[DFT (r2SCAN)] Ca₂Au₇Ge₂ in C2/m, monoclinic: imaginary part of the interband dielectric function at 3 eV = 7.4, imaginary part of the interband dielectric function at 5 eV = 5.8
[hybrid DFT (HSE06)] KGdCl₄ in P-1, triclinic: calculated minimum direct band gap = 5.85 eV
[r²SCAN+U] Ag₂CrF₇ in C2/c, monoclinic: depth of the opposite-spin VBM below the overall VBM = 0.39 eV, E_CBM(opposite spin) − E_CBM = 2.64 eV
[DFT (r2SCAN)] ZrZnAl₄ in Cmmm, orthorhombic: imaginary part of the interband dielectric function at 3 eV = 21, imaginary part of the interband dielectric function at 5 eV = 9.0